Compound; System; Method; Remark; Peak cross-section of the O K-edge absorption (1st of 2 peaks) [Mb]; Peak cross-section of the O K-edge absorption (2nd of 2 peaks) [Mb]
a-InGaZnO4 at a low density of 4.75 g/cm³; "O atom (neighbours Ga at 1.83 Å (which has 4 O), Zn at 1.86 Å (3 O), Ga at 1.92 Å (3 O); 2.27 Å from the defect) at an O vacancy (charge 0; the missing O was bonded to 1 In, 1 Ga and 1 Zn; nearest metals Ga at 1.5 Å, In at 1.9 Å, Zn at 2.2 Å, Ga at 3.3 Å and Ga at 3.4 Å), 1 eV broadening, energy scale calibrated to ZnO's measured peak"; r2SCAN with a full core hole; "not checked against measurements; a learned potential made the glass"; 1.06; 0.95